O9 Pb3 Ti2 Zr1 [Cmmm, orthorhombic] by GGA-PBE -> calculated band-gap energy 2.06 eV
Ca2 Ge2 Mg1 Pb1 [P-4m2, tetragonal] by GGA-PBE -> wavenumber of the lowest-lying optical phonon at the Brillouin zone centre (negative if imaginary) 55.31 cm^-1
cubic hafnium oxide [Fm-3m, cubic] by GW (G0W0 from PBE) -> calculated band-gap energy 5.49 eV [measured: HfO2 (phase not stated): band gap 5.55 eV]
Ir5Ge2Si3 [P4/mmm] by GGA-PBEsol -> E_f -0.27 eV atom⁻¹